DFT-LDA predicts that ZrS2 (zirconium disulphide) (space group Pca21) has a directional harmonic mean hole mass ⟨1/m_h*⟩⁻¹ of 0.406 m_e. SevenNet-0 (machine-learned potential) predicts that Ag2Se (space group I4/mmm) (remark: doubtful) has a θ_D from elastic constants of 82.74 K. As measured, Ag2Se (P212121) has a Debye temperature of 141 K (298 K).